Calculated properties

Q: What does r2SCAN give for calcium manganese ruthenium arsenide (CaMnRuAs2) in I-4m2, #119?
A: The electric field gradient V_zz at Ca is -0.71 ×10²¹ V/m², the calcium electric field gradient (EFG) asymmetry parameter is 0.50, the absolute value of the nuclear quadrupole coupling constant of calcium is 0.698 MHz, the highest ν_NQR(Ca) is 0.146 MHz, the electric field gradient V_zz at Mn is 3.18 ×10²¹ V/m² and the manganese electric field gradient (EFG) asymmetry parameter is 0.58.

Task: estimate the r2SCAN result for bismuth ruthenium oxide (BiRu2O7) in I2_12_12_1, #24.
Answer: Bi 6s orbital occupancy per atom 1.5, DOS-weighted average of E − E_F over occupied Bi 6s states -8.89 eV, Bi 6p orbital occupancy per atom 1.2, DOS-weighted average of E − E_F over occupied Bi 6p states -4.35 eV, Ru 4d orbital occupancy per atom 5.6 and DOS-weighted average of E − E_F over occupied Ru 4d states -4.44 eV

Task: estimate the r2SCAN result for the Ni-Zn-Al compound Ni2ZnAl2 in P4/mbm, #127.
Answer: electric field gradient V_zz at Ni 1.44 ×10²¹ V/m², nickel electric field gradient (EFG) asymmetry parameter 0.13, absolute value of the nuclear quadrupole coupling constant of nickel 5.64 MHz, highest ν_NQR(Ni) 2.83 MHz, electric field gradient V_zz at Zn 8.50 ×10²¹ V/m² and zinc electric field gradient (EFG) asymmetry parameter 0.00

Task: estimate the r2SCAN result for LaY2In6 in P6/mmm.
Answer: ε_2^inter(3 eV) 15 and ε_2^inter(5 eV) 6.4

Q: What does r2SCAN+rVV10 give for iron tantalum telluride (FeTaTe5) in Cmcm, #63?
A: The unsigned on-site spin magnetic moment (Fe, w/ SOC) is 2.43 μB.

Q: What does r2SCAN give for LaPd2Bi in Pmmn?
A: The ΔH_f is -0.81 eV/atom.

Task: estimate the r2SCAN+rVV10 result for RbTlCaBr6 in P-31c.
Answer: electron effective mass in the ab plane 1.1 m_0 and m_e* along c 2.3 m_0

Task: estimate the r2SCAN shifted to the HSE06 gap result for Ag8SF6 in R-3.
Answer: real part of the refractive index at 589 nm with the electric field perpendicular to c 2.37 and c-axis refractive index at 589 nm 2.71

Q: What does r2SCAN give for Ac1 O6 Ra2 Sb1 in R-3, #148?
A: The mean Bader effective charge Q_B of Ra is 1.62 e, the mean Bader effective charge Q_B of Ac is 2.23 e, the mean Bader effective charge Q_B of Sb is 3.01 e and the mean Bader effective charge Q_B of O is -1.41 e.

Task: estimate the r2SCAN result for L12 NbRh3.
Answer: plasma frequency 5.84 eV, root mean square (RMS) electron velocity on the Fermi surface 6.15 ×10⁵ m/s and ρλ 9.43 ×10⁻¹⁶ Ω m²

Q: What does r2SCAN+rVV10 give for C5H5BClNO2 in P2_1/c, #14?
A: The electron effective mass m* is 4.70 m_0.

Q: What does r2SCAN give for barium platinum germanide (BaPt2Ge2) in C2/m, #12?
A: The elastic tensor component C11 is 124 GPa, the elastic tensor component C12 is 71.4 GPa, the elastic tensor component C13 is 47.7 GPa, the elastic tensor component C22 is 140 GPa, the elastic tensor component C23 is 21.0 GPa and the elastic tensor component C33 is 75.4 GPa.